## ordered Sb$_2$Se$_{0.75}$S$_{2.25}$ in P-1, no. 2
r2SCAN+rVV10 results
nearest neighbours (Sb–S): 2.46 Å
nearest neighbours (Sb–Se): 2.60 Å

## orthorhombic GeS2 in Fdd2
r2SCAN+rVV10 results
nearest neighbours (Ge–S): 2.22 Å

## CsTaH2Cl8 in P-1
r2SCAN+rVV10 results
nearest neighbours (H–Cl): 1.30 Å
nearest neighbours (Ta–Cl): 2.35 Å
nearest neighbours (Cs–Cl): 3.57 Å

## Hf$_2$CuSb$_3$ in P-4m2, no. 115
r²SCAN results
nearest neighbours (Cu–Sb): 2.76 Å
nearest neighbours (Hf–Sb): 2.92 Å

## Pt$_5$CdAs in P4/mmm, no. 123
r²SCAN results
nearest neighbours (Pt–As): 2.52 Å
nearest neighbours (Pt–Cd): 2.81 Å

## GaTe in C2/m, no. 12
r2SCAN+rVV10 results
nearest neighbours (Ga–Ga): 2.43 Å
nearest neighbours (Ga–Te): 2.68 Å

## C1b MnNiSb
r²SCAN results
nearest neighbours (Mn–Ni): 2.55 Å
nearest neighbours (Ni–Sb): 2.55 Å

## Sr$_3$WO$_6$ in C2/m, no. 12
r²SCAN results
nearest neighbours (W–O): 1.93 Å
nearest neighbours (Sr–O): 2.41 Å

## YTe2 in P4/nmm
r2SCAN+rVV10 results
nearest neighbours (Te–Te): 3.13 Å
nearest neighbours (Y–Te): 3.16 Å

## LiMnFeF$_6$ in P321, no. 150
r2SCAN+U results
nearest neighbours (Fe–F): 1.94 Å
nearest neighbours (Li–F): 1.97 Å
nearest neighbours (Mn–F): 2.07 Å

## Sr$_6$IrPd in C2/m, no. 12
r2SCAN+rVV10 results
nearest neighbours (Sr–Ir): 2.92 Å
nearest neighbours (Sr–Pd): 3.02 Å

## MnOs2F12 in P-1
r2SCAN+U+rVV10 results
nearest neighbours (Os–F): 1.84 Å
nearest neighbours (Mn–F): 2.09 Å

## PtTiTe$_2$ in P2$_1$/c, no. 14
r2SCAN+rVV10 results
nearest neighbours (Pt–Te): 2.64 Å
nearest neighbours (Pt–Ti): 2.68 Å

## SrBi$_2$Ta$_2$O$_9$ in Cmc2$_1$, no. 36
r2SCAN+rVV10 results
nearest neighbours (Ta–O): 1.90 Å
nearest neighbours (Bi–O): 2.05 Å
nearest neighbours (Sr–O): 2.51 Å

## Sr3CrTi2O9 in P-3m1
r²SCAN results
nearest neighbours (Cr–O): 1.91 Å
nearest neighbours (Ti–O): 1.95 Å
nearest neighbours (Sr–O): 2.73 Å

## Sc8C4N in R-3m
r²SCAN results
nearest neighbours (Sc–C): 2.25 Å
nearest neighbours (Sc–N): 2.34 Å